First-principles data

ordered Mg₀.₇₅Cd₀.₂₅Se in No. 215 / Boltzmann equation in r²SCAN+rVV10 / wave-like tunneling fraction of the lattice thermal conductivity at room temperature from the Boltzmann transport equation with r2SCAN: 1.50 % / max-to-min anisotropy ratio of the phonon thermal conductivity at room temperature from r²SCAN BTE calculations: 1.00 / lowest directional κ_L at room temperature (r2SCAN, phonon BTE): 8.50 W/m-K / mean relative phonon linewidth at room temperature (dispersion-corrected r2SCAN): 0.8 % / average κ_L at room temperature (BTE, r2SCAN): 8.50 W/m-K
cubic antiperovskite Ti₃TlN(111) / LDA / surface formation energy: 2.21 J m-2
CaSnW₂O₈ in No. 5 / r²SCAN+U / ΔE_f: -2.34 eV per atom
DyInI₃Br in No. 14 / HSE06 (remark: 4f levels left out) / calculated min. direct gap: 3.39 eV / bandgap calculated with spin–orbit coupling (SOC): 3.28 eV
copper(II) sulfide in No. 166, start: r²SCAN / G0W0 from r²SCAN / G0W0 hole lifetime at 2 eV: 2.1 fs / hole λ_inel (2 eV, G₀W₀): 0.3 nm / hot-electron inelastic mean free path at 5 eV calculated with G0W0: 2.0 nm
CaScTe₂ in No. 164 / r2SCAN / density: 4.81 g/cm^3 / cohesive energy of the solid: 4.22 eV per atom / density of states at the Fermi level: 0.228 per eV per atom
WSi₂N₄ in No. 194 / r2SCAN / net spin moment: 0.00 μB/atom
Bi2Ge4Se7 in R-3m / r²SCAN+D4 / cell volume per atom: 26.4 Å³ per atom
wurtzite manganese(II) oxide / r²SCAN, with HSE06's ε∞ / g_33,max: 158.6 mV m/N / max. k_t²: 4.9 % / largest squared coupling factor of the thickness-shear mode: 15.9 % / maximum energy harvesting figure of merit e31,f²/ε: 13.4 GPa
Ca₂PbTi₂Ta₂O₁₂ in No. 1 / HSE06 / calculated band gap E_g: 3.51 eV
TlTaSe₃ in No. 62 / r²SCAN+rVV10 / density: 8.05 g/cm^3 / energy above the convex hull of competing phases: -12 meV/atom / cohesive energy of the solid: 4.52 eV per atom
ordered Mg₀.₈Hg₀.₂S(11-23) in No. 160 / r2SCAN / surface formation energy: 0.67 J m-2